## α-cristobalite SiO2(101) with 4.9 single silanols per nm², band of the O-H stretch of weakly hydrogen-bonded OH bonded to Si (the lower in wavenumber of 2 such; one mode per cell) at the reacting site before the step Mg-O-H* + Hf(NMe2)4 → Mg-O-Hf(NMe2)3* + HNMe2 (earlier: MgCp2 binds at O-H and loses Cp as CpH, then H2O replaces the grafted group's Cp with OH, releasing CpH), 1.6 nm² cell
r2SCAN+rVV10 results
remark: other bonds also changed, which the equation doesn't show
average interatomic distance in the bonds that stretch: 0.972 Å
longitudinal interatomic force constant (Cartesian IFC) of the bond: 45.8 eV/Å²
H···O H-bond distance: 2.28 Å

## aqueous cleavage of the Si-H bond of Si(OH)-H on an edge of a ten-atom cage cut from silicon and capped with H, as on a (100) face (a cluster model of silicon) by HF2⁻ with NH4⁺, direct mechanism with no adduct intermediate, 3 additional explicit waters, preformed etchant complex at 1 mol/L
ωB97M-V/C-PCM//B3LYP-D4 results
remark: this method missed its lab check; the change with temperature is unreliable
decadic logarithm of the Eyring–Polanyi rate per bond in s⁻¹ at 80 °C with the pre-formed etchant complex at 1 mol dm⁻³: -4.2

## amorphous mixed oxide of indium, gallium and zinc in the atomic proportions 2:3:1, O atom (bonded to 1 In, 1 Ga and 2 Zn at 1.84 to 2.37 Å), melt-quench model no. 6, without defects
r2SCAN with semicore states results
remark: such values missed their lab check; a learned potential made the glass
¹⁷O NMR quadrupolar coupling parameter C_Q: -2.93 MHz

## CaF2 [No. 225], La replacing Ca (La_{Ca}), net magnetization 0 μB (q = +1), 1 μB (q = 0)
HSE06 hybrid DFT results
remark: such energies were too low in their lab check
vertical absorption energy for exciting an electron from the defect at charge 0 to the conduction band: 2.50 eV
vertical emission energy for radiative capture of a hole by the defect in charge state 0: 6.94 eV

## antipolar orthorhombic (Pbca) HfO2 with La on 6.25% of the cation sites and compensating vacancies on 1.56% of the O sites, clamped to the polar phase's (001) plane at 0% biaxial strain, in its own lowest orientation, one quasi-random Hf30La2O63 cell
HSE06 on r2SCAN+rVV10 geometries results
remark: not checked against measurements
highest occupied level relative to that of the polar Pca2_1 film, aligned at the anions: -0.04 eV
conduction band minimum relative to that of the polar Pca21 film (aligned at the anions): 0.08 eV

## amorphous mixed oxide of indium, gallium and zinc in the atomic proportions 5:1:6, In atom (neighbours O at 2.01, 2.06, 2.11 and 2.16 Å; nearest metal Zn at 2.92 Å; 2.59 Å from the defect) at an O vacancy (charge +2; the missing O was bonded to 2 In and 1 Ga; nearest metals Ga at 1.8 Å, In at 2.4 Å, In at 2.6 Å, Zn at 3.2 Å and In at 3.5 Å)
r2SCAN meta-GGA results
remark: not checked against measurements; a learned potential made the glass; without the cell's charged background, about 0.2 eV higher per unit of positive charge; with the core hole its sign may differ
In 1s binding energy shift in the initial-state approximation, relative to the In mean in the pristine film: 0.75 eV
In 1s binding energy shift in the initial-state approximation, relative to the same atom without the defect: 0.41 eV

## HfZrO4 [Pc], W on Hf's site next to a vacancy of O, polar orthorhombic phase, Hf and Zr in alternate (001) planes, charge 0, spin 1, on the O site with 2 Hf and 2 Zr at a mean 2.19 Å, about C1 symmetry, nucleus: Zr with 6 O at 2.07 to 2.21 Å, 3.33 Å from the atom with the most spin
DD-PBE0 on HSE06 geometries results
remark: hardly checked against measurements for such a metal; the isotropic part is numerically unsure by about 3 MHz; the isotropic part lacks core polarization
isotropic component of the ⁹¹Zr hyperfine tensor: 13.4 MHz

## H-terminated Si(110) with one H per top-layer Si atom, reaction Si-H* + SiH3(NiPr2) → Si-SiH3* + HNiPr2 (ligand exchange on a hydrogen-ended surface), 1.25 nm² surface cell
r2SCAN+rVV10 results
length of the newly formed Si-Si bond in the product: 2.35 Å

## B-Nb2O5 [No. 15], B replacing Nb (B_{Nb})
DD-RSH-CAM results
nearest-neighbor B-O distance (charge state +3): 1.36 Å
magnitude of the B displacement from its lattice site for defect charge +3: 1.58 Å
nearest-neighbor B-O distance (charge state +2): 1.35 Å
magnitude of the B displacement from its lattice site for defect charge +2: 1.60 Å
nearest-neighbor B-O distance (charge state -2): 1.33 Å
magnitude of the B displacement from its lattice site for defect charge -2: 1.19 Å

## zinc-doped silicon (Fd-3m) with a substitutional dopant concentration of 7.7×10²⁰ cm⁻³ (1.56 at.%), periodic neutral impurities, r2SCAN lattice of the undoped host, spin-orbit coupling neglected
LAK on r2SCAN geometries results
remark: not checked against measurements; its carriers are neither clearly free nor bound; the valence band edge is ill-defined
ΔE_VBM (doped − undoped, lowest sublevel, minority spin): -0.452 eV
share of the valence-band-edge spectral weight in its lowest-energy split component (minority spin): 30 %
shift due to doping of the second-lowest minority-spin level arising from the splitting of the valence band maximum (VBM): 0.387 eV
VBM spectral weight in the second lowest of its split levels (minority spin): 68 %

## rutile (TiO2), Mo replacing Ti (Mo_{Ti}), charge +1, spin 1/2, about Cs symmetry, nucleus: Ti with 6 O at 1.94 to 2.01 Å, 3.6 Å from the atom with the most spin, mean of 2 alike
r2SCAN on HSE06 geometries results
remark: hardly checked against measurements for such a metal; its structure isn't quite that of the measured centre; in a test radical the isotropic part was over 25% off the all-electron value
⁴⁷Ti Fermi contact term a_iso: -4.47 MHz
dipolar hyperfine constant T for ⁴⁷Ti (A∥ = a_iso + 2T): -0.54 MHz

## MoP [P-6m2], Cl migration by the interstitial mechanism, on the way Cl takes a site of P and pushes that atom out, in the fastest direction, along [001], under 1 bar of Cl2, as if the solution stayed dilute and no compound formed
RPBE + harmonic transition-state theory on rescaled r2SCAN geometries and vibrations results
remark: not checked against measurements; the small cell strains the saddle, raising its energy; one saddle of the network is mostly a move of host atoms, with an assumed prefactor; reaching this path from the most stable site may cost more
log₁₀ of the permeability Φ (atoms m⁻¹ s⁻¹) at 100 °C: -105.1
log₁₀ of the permeability Φ (atoms m⁻¹ s⁻¹) at 400 °C: -50.2
log₁₀ of the permeability Φ (atoms m⁻¹ s⁻¹) at 800 °C: -24.7

## reaction of WO2(CH3O)Cl with CH3OH to form WO2(CH3O)2 and HCl in the gas phase
ωB97M-V//ωB97X-D3(BJ) results
remark: this method missed its lab check on activation energies
ΔH‡(298 K) relative to separated reactants on the singlet surface: 17.6 kJ mol⁻¹

## Ga interstitial near the amorphous HfO2/amorphous InGaZn4O7 interface, depth of 0.1 Å in amorphous HfO2 from interface 2, 5 O neighbor(s) in charge state +3, 5 O neighbor(s) in charge state +1
HSE06 hybrid DFT results
remark: one site in one model; one charge is only metastable; this method missed its lab check
thermodynamic transition level ε(+3/+2) relative to the valence band maximum of amorphous InGaZn4O7: 4.12 eV
energy from the +3/+2 transition level up to the amorphous InGaZn4O7 CBM: -1.65 eV
thermodynamic transition level ε(+3/+2) relative to the valence band maximum of amorphous HfO2: 4.14 eV
energy from the +3/+2 transition level up to the amorphous HfO2 CBM: 1.42 eV
thermodynamic transition level ε(+3/+1) relative to the valence band maximum of amorphous InGaZn4O7: 3.11 eV
energy from the +3/+1 transition level up to the amorphous InGaZn4O7 CBM: -0.64 eV

## association of [WO3(OH)]⁻ with C6H6O in aqueous solution, yielding [WO2(C6H5O)(OH)2]⁻, ligand, in any protonation state: phenolate
PBE0-D3(BJ)/SMD//B3LYP-D4 with no outer waters results
remark: not checked against measurements, and ωB97M-V/SMD's mean absolute error on binding constants is 9.3 log units
log K at 25 °C: -4.4

## C2H4 adsorbed on Al/Cu-terminated η2-CuAl(001) (axes b < c < a)
optB88-vdW//rev-vdW-DF2 results
remark: the same calculation in rev-vdW-DF2 missed its lab check
energy of adsorption (negative = exothermic): -1.48 eV
formation energy referenced to gas-phase CH4 and H2: 0.84 eV

## second transition state for cleavage of the Si-N bond in the silicon nitride cluster model Si(OH)3-NHSi(NH2)3 by aqueous HF2⁻, 3 further explicit waters, etchant at 1 mol/L, associative path; at this point: Si-N breaks
ωB97M-V/SMD//B3LYP-D4 results
remark: the vibrations don't confirm a saddle
Si-N Wiberg bond order (bond to the leaving group): 0.16
IAO charge on the central Si atom: 1.94 e
charge of the departing N atom in the intrinsic atomic orbital basis: -1.00 e

## hydroxylated α-Al2O3(0001), with 15.3 bridging OH per nm², surface O atom (bonded to H and 2 Al, and to Al of the adsorbate; donating 2 H bonds to O; level with the adsorbate-free surface's top heavy atom; one of 2 alike) beside the adsorbed product of the step O-AlMeCl* + O3 → O-AlCl(OOOMe)* (earlier: AlMe2Cl monomer binds at O-H and loses Me as CH4), coverage 0.73 per nm²
r2SCAN+rVV10 results
remark: the product may have lower forms
length of the O–H bond: 0.99 Å
smallest bonded O–Al distance: 1.91 Å
maximum bond distance r_max(O–Al): 2.03 Å
surface–adsorbate O–Al bond length: 1.94 Å
min. donated HB length (H···O): 1.73 Å

## clean (110) surface of AlSb, reaction Zn(C2H5)2(g) → ZnC2H5* + C2H5* (dissociative adsorption; ZnC2H5 goes to the Sb atom and C2H5 to the Al atom) at two bonded surface atoms (bare Al and bare Sb), 1.61 nm² surface cell
rev-vdW-DF2//r2SCAN+rVV10 results
remark: not checked against measurements
binding energy before reaction (negative if bound): -0.98 eV
E_rxn (product vs. separated reactants): -1.45 eV

## reaction Mo((CH3)3CN)2(N(CH3)2)2(g) + 2 SiH3N(CH3)2(g) → MoSi2(s) + 2 CH3C(CH2)CH3(g) + 2 CH3NCH2(g) + 4 HCN(g) + 9 H2(g)
r2SCAN+rVV10//rev-vdW-DF2 results
remark: this method missed its lab check, putting depositions too far uphill
E_elec(products) − E_elec(reactants): 11.18 eV
free energy change of the reaction at 200 °C, 1 bar of each gas: 0.17 eV
free energy change of the reaction at 300 °C, 1 bar of each gas: -1.72 eV
free energy change of the reaction at 400 °C, 1 bar of each gas: -3.63 eV

## AlN, complex formed by C replacing N and Sc replacing Al (C_{N}–Sc_{Al}), charge 0, spin 1/2, about C3v symmetry, nucleus: N with 4 Al at 1.88 to 1.90 Å, 3.16 Å from the atom with the most spin, mean of 6 alike
DD-PBE0 on HSE06 geometries results
isotropic part of the nitrogen-14 hyperfine tensor: -0.41 MHz
dipolar hyperfine coupling T of ¹⁴N (A∥ = A_iso + 2T): 0.11 MHz
¹⁴N nuclear quadrupole coupling constant: -0.27 MHz
spin density integrated over the atom's Voronoi cell: 0.000 electrons

## amorphous-phase In2O3, In atom (bonded to 5 O; 2.94 Å from the defect) at an O vacancy holding two H (charge 0; as two H on metals; the missing O was bonded to 4 In; nearest metals In at 2.1 Å, In at 2.2 Å, In at 2.4 Å, In at 2.9 Å and In at 3.9 Å)
r2SCAN meta-GGA results
remark: not checked against measurements; a learned potential made the glass; with the core hole its sign may differ
In 1s binding energy shift in the initial-state approximation, relative to the In mean in the pristine film: 0.24 eV
In 1s binding energy shift in the initial-state approximation, relative to the same atom without the defect: -0.03 eV

## rhombohedral perovskite AlLaO3, As in an interstitial position (As_{i}), at the global minimum of its migration energy profile
DFT (PBEsol) results
remark: rough, as the host's stress is far from linear; depends on the cell's size; a rival form or path lies close; not checked against measurements
lowest diagonal component of the elastic dipole tensor in its principal axes, for charge state -1 and a Fermi level at the valence band edge (positive if it swells the crystal): 33.4 eV
elastic dipole P_mid (intermediate eigenvalue, positive for outward expansion of the crystal), charge -1, EF = VBM: 36.9 eV
largest principal elastic dipole component, q = -1, Fermi level referenced to and set at the VBM (positive sign for lattice dilation): 50.3 eV

## amorphous mixed oxide of indium, gallium and zinc in the atomic proportions 3:2:1, interstitial H (charge -1)
r2SCAN meta-GGA results
remark: not checked against measurements; a learned potential made the glass; without the cell's charged background, about 0.2 eV higher per unit of positive charge; with the core hole its sign may differ; some sites aren't minima in HSE06; some sites include a lasting rearrangement of the glass; most sites probably have a lower form
initial-state ΔEB(O 1s) (mean for the defect's O neighbors within 4 Å, referenced to the same atoms in the defect-free cell, averaged over 32 sites): -0.10 eV
initial-state O 1s core-electron binding energy shift (ΔCEBE) from the same atoms in the defect-free host, averaged over O within 4 Å of the defect, minimum of 32 sites sampled: -0.20 eV
initial-state O 1s binding energy shift (averaged over O atoms within 4 Å of the defect, relative to the same atoms in the defect-free structure, maximum of 32 sites): 0.05 eV

## hydroxylated monoclinic HfO2(-111), with 2.3 terminal OH and 2.3 bridging OH per nm², C atom (in C3H8AlO2; bonded to H, O and 2 C) of the adsorbed product of the step O-AlMe(OiPr)* + H2O → O-Al(OH)(OiPr)* + CH4 (earlier: AlMe2(OiPr) monomer binds at O-H and loses Me as CH4), coverage 0.76 per nm²
r2SCAN+rVV10 results
remark: the product may have lower forms
length of the C–H bond: 1.10 Å
length of the C–O bond: 1.44 Å
lower end of the C–C bond-length range: 1.51 Å
maximum C–C bond length: 1.52 Å
Δz above the uppermost heavy atom of the adsorbate-free surface: 1.7 Å

## bare ruthenium (0001) substrate, band of the symmetric C-H stretch of CH2 bonded to C and Zn (one mode per cell) at the reacting site after the step ZnEt2 → ZnEt* + Et*, cell area 1.0 nm²
DFT (PBEsol) results
remark: such values missed their lab check in r2SCAN+rVV10; the product may have lower forms
harmonic frequency: 2946 cm-1

## bare iridium (111) substrate, band of the symmetric C-H stretch of CH3 bonded to Si (3 modes per cell) at the reacting site before the step Cl* + SiMe3* → SiMe3Cl (earlier: SiMe3Cl dissociates at its bond to Cl), cell area 1.0 nm²
rev-vdW-DF2 results
average interatomic distance in the bonds that stretch: 1.105 Å

## amorphous Ga-Zn oxide (Ga:Zn = 1:5), H atom (neighbours Zn at 1.61 Å (which has 3 O), Zn at 1.71 Å (5 O); nearest O at 2.49 and 2.53 Å) at interstitial H (charge -1; as H on metal; nearest metals Zn at 1.6 Å, Zn at 1.7 Å, Zn at 2.7 Å, Zn at 2.9 Å and Zn at 3.0 Å)
LAK on r2SCAN geometries results
remark: such values missed their lab check, which had only other elements; a learned potential made the glass; usually not the lowest form at this charge; includes a lasting rearrangement of the glass
²H quadrupole coupling constant C_Q: 0.084 MHz
asymmetry ηQ of the quadrupole coupling tensor: 0.20

## amorphous In-Ga-Zn oxide (In:Ga:Zn = 2:1:1), Zn atom (bonded to 4 O; to 5 O without the defect; 2.92 Å from the defect) at an O vacancy (charge +2; the missing O was bonded to 3 In and 1 Zn; nearest metals In at 2.2 Å, In at 2.4 Å, In at 2.4 Å, Zn at 2.9 Å and Ga at 3.5 Å)
LAK on r2SCAN geometries results
remark: such values missed their lab check; a learned potential made the glass; includes a lasting rearrangement of the glass
electric quadrupole interaction constant C_Q(⁶⁷Zn): 12.7 MHz

## YAG (Al5Y3O12), Fe replacing Al (Fe_{Al}), Wyckoff 24d, CN = 4 (O), d_avg = 1.77 Å, optimal growth conditions for incorporation, μ_Fe = μ_Fe(element) + (0 eV), μ_Al = μ_Al(element) + (-4.1 eV)
r2SCAN with HSE06 band edges results
remark: not checked against measurements
E_form at the VBM (q = +3): -2.56 eV
E_form at the VBM (q = +2): -2.23 eV
E_form at the VBM (q = +1): -1.30 eV
E_form at the VBM (q = 0): 0.22 eV
E_form at the VBM (q = -1): 4.68 eV
E_form at the VBM (q = -2): 10.65 eV

## wurtzite Ga0.67Sc0.33N(0001) film sandwiched between N-terminated HfN(111) electrodes under short-circuit conditions, 8 cation monolayers, alloy ordered with zigzag chains of the minor cation, misfit taken up by straining the rocksalt HfN, atomically abrupt interfaces, no domain walls, numbering starts at the interface with negative polarization charge
r2SCAN+rVV10 results
remark: not checked against measurements; an electrode reconstructed
cation–anion polar displacement along the film normal in cation plane 1: 0.51 Å
cation–anion polar displacement along the film normal in cation plane 2: 0.52 Å
cation–anion polar displacement along the film normal in cation plane 3: 0.54 Å
cation–anion polar displacement along the film normal in cation plane 4: 0.55 Å
cation–anion polar displacement along the film normal in cation plane 5: 0.55 Å
cation–anion polar displacement along the film normal in cation plane 6: 0.54 Å

## amorphous In-Zn-O with In:Zn = 2:1, In atom (bonded to 5 O; 3.76 Å from the defect) at an O vacancy holding one H (charge +1; as H on metal; the missing O was bonded to 2 In and 2 Zn; nearest metals Zn at 1.8 Å, Zn at 2.0 Å, In at 2.1 Å, In at 3.0 Å and In at 3.7 Å)
LAK on r2SCAN geometries results
remark: such values missed their lab check, which had only other elements; a learned potential made the glass; includes a lasting rearrangement of the glass
¹¹⁵In C_Q: 125 MHz